Simulation summary

- NiBr₂ (R-3m, No. 166): r2SCAN+rVV10 density 5.19 g/cm³, energy above competing phases -312 meV/atom, cohesive energy 3.32 eV/atom; vs expt.: density 5.098 g/cm³ (trigonal), cohesive energy 2.96 eV per atom (heats of formation)
- Cu3TiCl6 (P31m): r2SCAN+U+rVV10 density 3.56 g/cm³, energy above competing phases 61 meV/atom
- Co₈Ni₁₂Al₃B₆ (Fm-3m, No. 225): PBEsol density 7.95 g/cm³, states at Fermi level 0.68 per eV per atom
- Na₂CuNiO₄ (P-1, No. 2): r2SCAN+U density 4.86 g/cm³, energy above competing phases 26 meV/atom